Calculated properties

With r2SCAN+rVV10, we obtain for a (001)-oriented AgIn$_{3}$As$_{2}$Te$_{2}$ surface [P$\bar{4}$m2] an ionization potential of 5.5 eV.

Calculations on the (001) face of lithium calcium germanate (Li$_{2}$CaGeO$_{4}$) [I$\bar{4}$2m] with r2SCAN meta-GGA yield an ionization potential of 5.3 eV.

With r2SCAN meta-GGA, we obtain for a (11$\bar{2}$0)-oriented Sr$_{4}$RuO$_{6}$ surface [R$\bar{3}$c] an ionization potential of 2.2 eV.

With r2SCAN meta-GGA, we obtain for a (100)-oriented cristobalite-type boron arsenate surface an ionization potential of 9.0 eV.

Calculations on a (10$\bar{1}$0)-oriented Sr$_{3}$Ga$_{3}$Ge$_{2}$TaO$_{14}$ surface [P321] with r2SCAN meta-GGA yield an ionization potential of 6.3 eV.

Calculations on a (101)-oriented Cu$_{2}$Al$_{2}$Te$_{3}$S surface [C2] with r2SCAN+rVV10 yield an ionization potential of 5.2 eV.

With r2SCAN meta-GGA, we obtain for a (11$\bar{2}$0)-oriented Zn$_{4}$SeS$_{3}$ surface [R3m] an ionization potential of 6.2 eV.

Calculations on a (011)-oriented AgCdInS$_{3}$ surface [C222$_{1}$] with r2SCAN meta-GGA yield an ionization potential of 6.1 eV.

Calculations on a (11$\bar{2}$0)-oriented Mg$_{4}$Se$_{3}$S surface [R3m] with r2SCAN+rVV10 yield an ionization potential of 6.4 eV.

With r2SCAN meta-GGA, we obtain for a (001)-oriented orthorhombic calcium hafnate surface an ionization potential of 6.1 eV.

Calculations on a (11$\bar{2}$0)-oriented TmGaO$_{3}$ surface [P6$_{3}$cm] with r2SCAN meta-GGA (remark: 4f levels left out) yield an ionization potential of 6.3 eV.

Calculations on a (110)-oriented zinc-blende copper(I) chloride surface [F$\bar{4}$3m] with r2SCAN meta-GGA yield an ionization potential of 5.3 eV.

With r2SCAN+rVV10, we obtain for the (0001) surface of rhombohedral YOF [R-3m] an ionization potential of 6.8 eV.

With r2SCAN+rVV10, we obtain for the (101) surface of SmAsTe [Pnma] (remark: 4f levels left out) an ionization potential of 4.3 eV.

Calculations on a (001)-oriented y-yttrium disilicate surface with r2SCAN meta-GGA yield an ionization potential of 7.5 eV.

Calculations on a (100)-oriented SrBi$_{2}$O$_{4}$ surface [C2/m] with r2SCAN+rVV10 yield an ionization potential of 4.8 eV.